Computed values

r2SCAN gives one impact of a neutral 25 eV Ne atom on bare monoclinic HfO2(-111) (incident along the normal, on a line that passes 0.80 Å from O 1.2 Å below the top and 1.59 Å from Hf 1.2 Å below the top, slab at 0 K, at the moment of the greatest force on the projectile) (remark: not checked against measurements; one trajectory, not a mean) a potential energy referenced to the undisturbed surface and a distant projectile of 10.71 eV.
RPBE on r²SCAN geometries gives one impact of a neutral 50 eV Ar atom on a-SiO$_2$ surface model carrying 1.4 free OH per square nanometre (incident 75° off normal, on a line 1.09 Å from O 0.7 Å below the top and 0.87 Å from Si 1.7 Å below the top, slab at 0 K, at peak force on the projectile) (remark: not checked against measurements; one trajectory, not a mean; a learned potential made the glass) a potential energy referenced to the undisturbed surface and a distant projectile of 19.88 eV.
PBEsol on r²SCAN geometries predicts that one impact of a neutral 25 eV Ar atom on Si(111)–CH$_3$ (normal incidence (θ = 0°), target point 0.1 Å from the highest Si atom, passing 0.96 Å from H 2.3 Å above the top and 0.99 Å from H 2.3 Å above the top, slab held at 0 K, at F$_{max}$ on the projectile) (remark: not checked against measurements; one trajectory, not a mean) has a potential energy referenced to the undisturbed surface and a distant projectile of 7.69 eV.
r²SCAN+rVV10 on r²SCAN geometries gives one impact of a neutral 25 eV Ar atom on Si$_{0.5}$Ge$_{0.5}$(100)-2×1 passivated with one hydrogen atom per dimer atom (incident along the surface normal, aim point 0.1 Å from the topmost Si, trajectory 0.50 Å from H (1.4 Å above the top) and 0.10 Å from a top Si, T = 0 K, at peak force on the projectile) (remark: not checked against measurements; one trajectory, not a mean) a potential energy referenced to the undisturbed surface and a distant projectile of 11.28 eV.
PBEsol on r²SCAN geometries predicts that one impact of a neutral 5 eV O atom on restructured model of amorphous Si$_3$N$_4$ containing NH$_2$ and NH (normal incidence, impact line 1.12 Å from a N atom 4.2 Å below the top and 0.41 Å from a Si atom 5.2 Å below the top, slab at 0 K, at peak force on the projectile) (remark: not checked against measurements; one trajectory, not a mean; a learned potential made the glass) has a potential energy referenced to the undisturbed surface and a distant projectile of 0.02 eV.
RPBE on r²SCAN geometries gives one impact of a neutral 25 eV H atom on bare non-crystalline Al$_2$O$_3$ (incident along the normal, aimed at a point 0.1 Å from the highest Al atom, on a line that passes 0.10 Å from Al 0.5 Å below the top and 1.69 Å from O at the top, slab at 0 K, at the moment of the greatest force on the projectile) (remark: not checked against measurements; one trajectory, not a mean; a learned potential made the glass) a potential energy referenced to the undisturbed surface and a distant projectile of 24.00 eV.
r2SCAN gives one impact of a neutral 25 eV Kr atom on bare W(110) (incident along the normal, aimed at a point 0.1 Å from the highest W atom, on a line that passes 0.10 Å from W at the top and 1.48 Å from W 2.1 Å below the top, slab at 0 K, at the moment of the greatest force on the projectile) (remark: not checked against measurements; one trajectory, not a mean) a potential energy referenced to the undisturbed surface and a distant projectile of 18.61 eV.